Computed values

Task: estimate the r2SCAN result for an O atom (bonded to 3 Zn; 3.67 Å from the defect) at interstitial H (charge +1; as a hydroxyl; nearest metals In at 2.5 Å, Zn at 2.5 Å, Zn at 2.6 Å, Zn at 2.8 Å and Zn at 2.8 Å) in amorphous In-Zn oxide (In:Zn = 1:5) (remark: not checked against measurements; a learned potential made the glass; includes a lasting rearrangement of the glass; without the cell's charged background, about 0.2 eV higher per unit of positive charge; with the core hole its sign may differ).
Answer: initial-state ΔBE(O 1s) vs. the O mean in the defect-free film -0.18 eV and change in the atom's initial-state O 1s binding energy on introducing the defect 0.30 eV

Task: estimate the r2SCAN result for an O atom (bonded to 2 In and 2 Ga; 3.16 Å from the defect) at an O vacancy holding two H (charge +2; as one H on metal and a hydroxyl; the missing O was bonded to 3 Ga; nearest metals Ga at 1.8 Å, Ga at 2.3 Å, Ga at 2.7 Å, Ga at 3.0 Å and Ga at 3.0 Å) in amorphous In-Ga oxide (In:Ga = 1:2) (remark: not checked against measurements; a learned potential made the glass; without the cell's charged background, about 0.2 eV higher per unit of positive charge; with the core hole its sign may differ).
Answer: initial-state ΔBE(O 1s) vs. the O mean in the defect-free film 0.44 eV and change in the atom's initial-state O 1s binding energy on introducing the defect -0.07 eV

Task: estimate the r2SCAN result for an O atom (bonded to 2 In, 1 Ga and 1 Zn; 2.79 Å from the defect) at an O vacancy holding two H (charge 0; as two H on metals; the missing O was bonded to 2 In and 1 Zn; nearest metals Zn at 2.0 Å, In at 2.1 Å, Zn at 2.9 Å, In at 3.1 Å and Zn at 3.4 Å) in amorphous InGaZnO_x (In/Ga/Zn molar ratio 2/1/2) (remark: not checked against measurements; a learned potential made the glass; includes a lasting rearrangement of the glass; with the core hole its sign may differ).
Answer: initial-state ΔBE(O 1s) vs. the O mean in the defect-free film 0.39 eV and change in the atom's initial-state O 1s binding energy on introducing the defect 0.34 eV

Q: What does r2SCAN give for an O atom (bonded to 2 In and 1 Ga; 3.71 Å from the defect) at an O vacancy holding one H (charge -1; as H on metal; the missing O was bonded to 2 In and 1 Ga; nearest metals Ga at 1.9 Å, In at 2.2 Å, In at 2.3 Å, In at 3.0 Å and In at 3.6 Å) in a-In-Ga-O (cation ratio In:Ga = 2:1) (remark: not checked against measurements; a learned potential made the glass; it may ionize in a larger cell; metals trap two of the electrons, and in HSE06 such forms are almost never as stable as charge +1; includes a lasting rearrangement of the glass; without the cell's charged background, about 0.2 eV higher per unit of positive charge; with the core hole its sign may differ)?
A: The initial-state ΔBE(O 1s) vs. the O mean in the defect-free film is 0.12 eV and the change in the atom's initial-state O 1s binding energy on introducing the defect is -0.23 eV.